[rev-vdW-DF2] clean GaN(10-10), ordered monolayer of the phosphonic acid C12H11O3P (R-PO(OH)2 → RPO3H* + H*, R = biphenyl-4-yl, H* on a surface anion), 4.06 molecules per nm², 2 per cell (remark: this kind of calculation missed its lab check; such tilts were far too large; protons moved, so the layer isn't quite the equation's product): average cant angle of the tails, measured from the surface normal = 28 °
[DD-RSH-CAM] ordered In0.5Al0.5P (P-4m2, no. 115), Ca_In defect (remark: this charge state isn't settled): shortest Ca–P separation, defect charge 0 = 2.70 Å, Ca dopant offset from the lattice site at q = 0 = 0.20 Å, shortest Ca–P separation, defect charge -1 = 2.68 Å, Ca dopant offset from the lattice site at q = -1 = 0.01 Å